Simulation summary

At the PBEsol on HSE06 geometries level, Ga on Si's site next to a vacancy of Si in diamond cubic Si (space group Fd-3m) (charge -1, spin 1, about C3v symmetry, nucleus: Si with 4 Si at 2.36 to 2.37 Å, 3.97 Å from the atom with the most spin, mean of 6 alike) shows a spin-up minus spin-down electron count in the atom's Voronoi cell of 0.030 electrons.
At the r2SCAN on HSE06 geometries level, F at the O position paired with an interstitial H atom in sinoite (Si2N2O) (charge -1, spin 1/2, about Cs symmetry, nucleus: F with 2 Si at 1.90 to 1.94 Å, part of the defect, 1.9 Å from the atom with the most spin) (remark: this charge is never the stable one) shows a spin-up minus spin-down electron count in the atom's Voronoi cell of 0.075 electrons.
According to PBEsol on HSE06 geometries, C at the N position paired with an interstitial O atom in β-Si3N4 (space group #176) (charge 0, spin 1/2, on the N site with 3 Si at a mean 1.74 Å, about Cs symmetry, nucleus: Si with 3 N at 1.71 to 1.74 Å and 1 C at 1.85 Å, 2.4 Å from the atom with the most spin) has a spin-up minus spin-down electron count in the atom's Voronoi cell of 0.004 electrons.
At the PBEsol on HSE06 geometries level, an interstitial W atom in baddeleyite-type HfO2 (charge +3, spin 1/2, about C1 symmetry, nucleus: Hf with 7 O at 2.04 to 2.25 Å, 3.86 Å from the atom with the most spin) shows a spin-up minus spin-down electron count in the atom's Voronoi cell of 0.004 electrons.
At the DD-PBE0 on HSE06 geometries level, Mg at the Si position paired with a vacant C site in 4H-SiC (space group #186) (4H polytype, charge +1, spin 1/2, on the hexagonal site of Si and the quasi-cubic site of C, about C1 symmetry, nucleus: Si with 4 C at 1.85 to 1.89 Å, 1.85 Å from the atom with the most spin, mean of 2 alike) shows a spin-up minus spin-down electron count in the atom's Voronoi cell of 0.007 electrons.
At the PBEsol on HSE06 geometries level, P at the Si position in quartz (SiO2) (space group #154) (charge 0, spin 1/2, about C2 symmetry, nucleus: P with 4 O at 1.59 to 1.67 Å, part of the defect and with the most spin) (remark: this charge is never the stable one) shows a spin-up minus spin-down electron count in the atom's Voronoi cell of 0.502 electrons.
At the DD-PBE0 on HSE06 geometries level, a vacant Si site in zinc-blende Si0.5Ge0.5 (an ordered alloy, charge +1, spin 1/2, about C3v symmetry, nucleus: Si with 4 Ge at 2.40 to 2.41 Å, 2.41 Å from the atom with the most spin, mean of 3 alike) (remark: sensitive to the k-mesh) shows a spin-up minus spin-down electron count in the atom's Voronoi cell of 0.043 electrons.
At the r2SCAN on HSE06 geometries level, a vacant Ga site in GaAs (charge -2, spin 1/2, about C3v symmetry, nucleus: Ga with 4 As at 2.44 to 2.49 Å, 5.97 Å from the atom with the most spin, mean of 3 alike) (remark: sensitive to the k-mesh) shows a spin-up minus spin-down electron count in the atom's Voronoi cell of 0.015 electrons.
At the HSE06 hybrid DFT level, F at the O position in rutile TiO2 (space group #136) (charge 0, spin 1/2, about Cs symmetry, nucleus: Ti with 6 O at 1.92 to 2.00 Å, 3.5 Å from the atom with the most spin) shows a spin-up minus spin-down electron count in the atom's Voronoi cell of 0.019 electrons, a s-orbital spin population in the atom's PAW sphere of 0.001 electrons, a p-orbital spin population in the atom's PAW sphere of 0.001 electrons and an integrated d spin density inside the atomic PAW sphere of 0.019 electrons.
According to PBEsol on HSE06 geometries, Re at the Ga position in InGaZnO4 (space group #10) (Ga and Zn ordered in rows, charge +3, spin 1/2, about Cs symmetry, nucleus: In with 6 O at 2.11 to 2.36 Å, 3.72 Å from the atom with the most spin, mean of 2 alike) has a spin-up minus spin-down electron count in the atom's Voronoi cell of 0.003 electrons.
According to PBEsol on HSE06 geometries, O at the P position in GaP (charge 0, spin 1/2, about C3v symmetry, nucleus: Ga with 4 P at 2.36 Å, 3.87 Å from the atom with the most spin, mean of 3 alike) has a spin-up minus spin-down electron count in the atom's Voronoi cell of 0.021 electrons.
At the r2SCAN on HSE06 geometries level, the nitrogen–vacancy centre in C (space group #227) (charge -2, spin 1/2, about Cs symmetry, nucleus: C with 4 C at 1.48 to 1.55 Å, 1.48 Å from the atom with the most spin, mean of 2 alike) shows a spin-up minus spin-down electron count in the atom's Voronoi cell of -0.006 electrons.
At the r2SCAN on HSE06 geometries level, Si at the Al position paired with a vacant O site in corundum (Al2O3) (charge -2, spin 1/2, about C1 symmetry, nucleus: O with 4 Al at 1.87 to 1.94 Å, 3.36 Å from the atom with the most spin) shows a spin-up minus spin-down electron count in the atom's Voronoi cell of 0.019 electrons.